Computed values

Our DFT code (PBEsol) gives Si: the Si(001) surface with 1 B, 1 Cl and 2 H added, structure cc613e an E − E_start of -0.36 eV.
r2SCAN gives orthorhombic Ir4 O1 Sb4 Zr4 (Cmm2, orthorhombic) (spin polarization neglected) a ρ_calc of 10.40 g/cc and a cohesive energy per atom of 6.02 eV per atom.
r2SCAN+rVV10 gives gamma-tantalum oxynitride a heat of formation of -2.2 eV per atom.
GW (G0W0 from r2SCAN) gives monoclinic Ba1 Na4 O3 (C2/m, monoclinic) (start: r²SCAN) a theoretical bandgap energy of 4.4 eV.
RPBE gives monoclinic Ba2 In1 Pd2 (C2/c, monoclinic) (compare: mixture) a V0 (RPBE) of 30.27 A^3/atom and an energy of formation E_f at the RPBE level of -0.587 eV per atom.
r2SCAN predicts that Pd6B (P2/c) has a net magnetic moment μ of 0.0 μB per atom.
r2SCAN gives cubic La1 Pt1 (Pm-3m, cubic) a volume per atom of 24 A^3/atom.
VASP (PBE, rigid bands) gives H|Si2|Cl at +0.5% strain with 15×10¹² holes per cm² a Stark-effect gap shift ΔEg of -31 meV, a gate bias of -1.33 V and a SiO₂-equivalent thickness of the total gate capacitance of 1.70 nm.
r2SCAN gives tetragonal Al4 Pa1 (I4/mmm, tetragonal) a heat of formation of -0.1 eV per atom.
r2SCAN gives Hf2Sn2N (P-3m1) a net magnetic moment μ of 0.0 μB per atom.
HSE (32% exact exchange) predicts that C-doped Al18Ga28In2N48 under +2% strain has an excess energy over the unstrained binary constituents of 33 meV per cation.
PBE predicts that the (001) surface of CsNbRh5As2 (P4/mmm) has a surface formation energy of 0.2 J/m².
r2SCAN gives monoclinic Dy2O3 (C2/m) a heat of formation of -3.9 eV per atom. Experimentally, Dy2O3 (Ia-3) has a formation enthalpy of -1863.1 kJ/mol (298 K).
HSE06 predicts that tetragonal Li1 O2 Rh1 (I4_1/amd, tetragonal) has a theoretical direct gap Eg^dir of 2.15 eV.
r2SCAN+D4 gives the (001) surface of tetragonal ZrOS (P4/nmm) a surface formation energy of 0.6 J/m².
PBE predicts that cubic Pd1 Ru1 Y2 (Fm-3m, cubic) has a volume per atom of 21 A^3/atom.